compound; symmetry; method; result
BeBr3Li; C2/m, monoclinic; r2SCAN+rVV10; mean atomic volume 22.5 Å³/atom
laitakarite (Bi4Se3); R-3m; r2SCAN with spin-orbit coupling; "electronic band gap (r2SCAN meta-GGA, SOC included) 0.00 eV; r2SCAN topological gap 0.00 eV"